First-principles data

amorphous Si3N4, surface groups: 4.3 NH2/nm² + 4.3 NH/nm², reaction N-H* + MoO2Cl2 → N-MoO2Cl* + HCl at a full inhibitor layer of acetic acid (bound by AcOH + NH2* → C2H3O2* + NH3; 4.3 per nm²), less one molecule per cell,, 1.16 nm² cell / r2SCAN+rVV10 (remark: one patch of a glass that a learned potential made; the slab has a lower form) / Bader charge of the reacting N atom at the transition state -1.98 e / Bader charge of the reacting H atom at the transition state 0.41 e / Bader charge of the reacting Mo atom at the transition state 2.57 e / Bader charge of the reacting Cl atom at the transition state -0.51 e